compound, space group, system, method, remark, result
HfZrS3Se, P3m1, "substitutional Bi impurity at the Se site, 1 in 4", DFT (PBEsol), doubtful: it includes the strain energy of another functional's geometry, energy of substitution 2.3 eV
BiSbS2I2, Pmn2_1, "2D slab, 2 layers", HSE06 hybrid DFT, -, valence band maximum below the vacuum level 6.1 eV
rock-salt lanthanum monoselenide, Fm-3m, "(110) face, 10.6 Å film", DFT (PBEsol), -, D(E) averaged from about 0.2 eV below to about 0.2 eV above EF 0.732 states/eV per atom
Fe3Ge, P63/mmc, "(0001) surface, 4.0 Å film", DFT-LDA, -, work function φ 5.1 eV
Hf2ZrPtS8, -, sheet, HSE06 hybrid DFT, -, valence band maximum below the vacuum level 6.8 eV
SnPbSeTe, P4/nmm, "(100) face, 4.4 Å film", DFT (PBEsol), -, E_vac − E_CBM 3.6 eV
InGaS3, R3c, "(11-20) face, 6.4 Å film", r2SCAN meta-GGA, -, E_vac − E_CBM 4.9 eV
cadmium tin phosphide, P3m1, -, DFT (PBEsol), -, atomic volume 25 Å³ per atom
Sn2GeSeTe2, P3m1, "(11-20) face, 8.7 Å film", DFT (PBEsol), doubtful: it includes the strain energy of another functional's geometry, γ_surf 0.3 J m-2
MoWO6, P4mm, -, r2SCAN meta-GGA, doubtful, directionally averaged hole effective mass (harmonic mean) 1.603 mₑ
Y2Ni2SiTe, R3m, -, PET-OMat-S+D3(BJ) (machine-learned potential), without LO-TO splitting, ω_max(Γ) 286 cm-1
Sr2CaF6, P-3m1, "(11-20) face, 7.9 Å film", PET-MAD-S 1.6+D3(BJ) (machine-learned potential), -, γ_surf 0.7 J m-2